{"formula": "intermediate of the gas-phase protolysis Pt(CH3)2(cod) + PH3 → Pt(CH3)(PH2)(cod) + CH4", "case": "singlet, whose only reacting bonds are the old Pt-C and the new Pt-P; cod: 1,5-cyclooctadiene", "xc": "ωB97X-D3(BJ)", "r(H–C) for the bond made in the reaction [angstrom]": 2.45, "Mayer bond order for the hydrogen–carbon bond established in the course of the reaction": 0.04}
{"formula": "transition state of the gas-phase protolysis Ni(CH2CHCH2)Cp + CH3C(O)OH → Ni(CH3C(O)O)Cp + CH3CHCH2", "case": "on the singlet potential energy surface", "xc": "ωB97X-D3(BJ)", "remark": "spin-contaminated", "incipient H–C bond distance [angstrom]": 1.44, "Mayer bond order of the forming H-C bond": 0.50}
{"formula": "transition state of the gas-phase protolysis MoH2(EtCp)2 + HI → MoH2(EtCp)I + EtCpH", "case": "singlet path; EtCpH: 1-ethylcyclopentadiene", "xc": "ωB97X-D3(BJ)", "incipient H–C bond distance [angstrom]": 2.09, "Mayer bond order of the forming H-C bond": 0.10}
{"formula": "gas-phase protonolysis TS for InH(CH3)2 + H2 → InH2(CH3) + CH4", "case": "on the singlet potential energy surface", "xc": "ωB97X-D3(BJ)", "incipient H–C bond distance [angstrom]": 1.52, "Mayer bond order of the forming H-C bond": 0.34}
{"formula": "gas-phase protonolysis TS for Si(CH3)3(OH) + H2O → Si(CH3)2(OH)2 + CH4", "case": "on the singlet potential energy surface", "xc": "ωB97X-D3(BJ)", "incipient H–C bond distance [angstrom]": 1.37, "Mayer bond order of the forming H-C bond": 0.43}
{"formula": "gas-phase protonolysis TS for Al(C2H5)3 + CH3SH → Al(C2H5)2(CH3S) + C2H6", "case": "on the singlet potential energy surface", "xc": "ωB97X-D3(BJ)", "incipient H–C bond distance [angstrom]": 1.57, "Mayer bond order of the forming H-C bond": 0.23}
{"formula": "intermediate of the gas-phase silylation Ir(cod)Cp + SiH4 → Ir(SiH3)(cod) + CpH", "case": "singlet, whose only reacting bonds are the old Ir-C and the new Ir-Si; cod: 1,5-cyclooctadiene", "xc": "ωB97X-D3(BJ)", "r(H–C) for the bond made in the reaction [angstrom]": 2.60, "Mayer bond order for the hydrogen–carbon bond established in the course of the reaction": 0.00}